DFT results

rev-vdW-DF2 run on H adatom on the Ru(0001) surface with an initial CH3 areal density of 6.9 nm⁻², 1.02 nm² cell (remark: this method missed its lab check on clean surfaces) finished: H2(g)-referenced formation energy = -0.38 eV, ΔΔE_ads vs. clean surface (positive = weaker binding) = 0.24 eV
DFT-r2SCAN run on F_O in a-InGaZnO4 (cooling rate 270 K/ps), at an O site originally bonded to Ga at 1.87 Å, Zn at 2.03 Å, Zn at 2.05 Å, In at 2.26 Å, Fermi level at the conduction band minimum, against ½F2 and ½O2 (remark: a learned potential made the glass; not checked against measurements; one site in one model; includes a lasting rearrangement of the glass) finished: energy required to form the defect in charge state +1 = -1.06 eV
DD-PBE0 run on N on O's site in amorphous In-Ga-Zn oxide (In:Ga:Zn = 1:1:2), at an O site originally bonded to Ga at 1.86 Å, Ga at 1.88 Å, Zn at 1.99 Å, Fermi level at the conduction band minimum, against ½N2 and ½O2 (remark: a learned potential made the glass; not checked against measurements, and a related check on crystals missed; one site in one model; includes a lasting rearrangement of the glass) finished: energy required to form the defect in charge state +1 = 6.53 eV
HISS run on extra O atom at an interstitial site near the SiO2/Si3N4 interface, 3.2 Å into the amorphous Si3N4 from interface 1, bonded to 2 Si at charge 0, bonded to 2 Si at charge -2, Fermi level at the VBM of amorphous Si3N4, against O2 molecules (remark: one site in one model; probably a metastable form; not checked against measurements) finished: formation energy of the -1 charge state = 1.24 eV
HISS run on F-doped amorphous Ga-Zn-O (one F_O, Ga:Zn = 1:5), at an O site originally bonded to Ga at 1.82 Å, Zn at 1.96 Å, Zn at 2.02 Å, Zn at 2.38 Å, Fermi level at the conduction band minimum, against ½F2 and ½O2 (remark: a learned potential made the glass; not checked against measurements; one site in one model) finished: energy required to form the defect in charge state +1 = -0.19 eV, energy required to form the defect in charge state -1 = -0.20 eV
RPBE//rev-vdW-DF2 run on Rh(CH2CHCH2)2 adsorbed at the Si-terminated (011) face of MnP-structured RhSi, with axes b < a < c (remark: the same calculation in rev-vdW-DF2 missed its lab check) finished: formation energy (reference species: Rh(s), CH4(g), H2(g)) = 6.64 eV
HSE06 (relaxed in HSE06) run on molecular O2 trapped interstitially in an amorphous In/Ga/Zn oxide, In:Ga:Zn = 4:2:3, at a site beside a void where it rests at charge 0 as a triplet O2 molecule, with O bonded to no metal, and O bonded to In at 2.58 Å, Fermi level at the conduction band minimum, against O2 gas (remark: a learned potential made the glass; not checked against measurements, and a related check on crystals missed; without dispersion; one site in one model) finished: energy required to form the defect in charge state 0 = 1.41 eV, energy required to form the defect in charge state -1 = 0.50 eV, energy required to form the defect in charge state -2 = -0.18 eV
RPBE//rev-vdW-DF2 run on adsorbed CN on Hf/N-terminated HfN(100) (remark: the same calculation in rev-vdW-DF2 missed its lab check; the program warned about an electronic state) finished: reaction energy to form it from the gases CH4, NH3 and H2 = 1.75 eV
DFT-HSE06 run on N on O's site in amorphous In-Zn oxide (In:Zn = 1:2), at an O site originally bonded to In at 2.11 Å, In at 2.13 Å, In at 2.26 Å, In at 2.32 Å, Fermi level at the conduction band minimum, against ½N2 and ½O2 (remark: a learned potential made the glass; not checked against measurements, and a related check on crystals missed; a single hole may be bound too weakly; one site in one model) finished: energy required to form the defect in charge state 0 = 4.99 eV
DFT-HSE06 run on N on O's site in amorphous In-Zn oxide (In:Zn = 2:1), at an O site originally bonded to Zn at 1.94 Å, Zn at 2.03 Å, In at 2.19 Å, In at 2.20 Å, Fermi level at the conduction band minimum, against ½N2 and ½O2 (remark: a learned potential made the glass; not checked against measurements, and a related check on crystals missed; one site in one model) finished: energy required to form the defect in charge state +1 = 5.20 eV, energy required to form the defect in charge state -1 = 4.25 eV
r²SCAN+rVV10//rev-vdW-DF2 run on CH_ads on copper (111) (remark: the same calculation in rev-vdW-DF2 missed its lab check) finished: formation energy relative to CH4(g) and H2(g) = 2.43 eV
RPBE//rev-vdW-DF2 run on ScI2 adsorbed on Al/Sc-terminated Al3Sc(111) (remark: the same calculation in rev-vdW-DF2 missed its lab check) finished: formation energy (reference species: Sc(s), HI(g), H2(g)) = -4.27 eV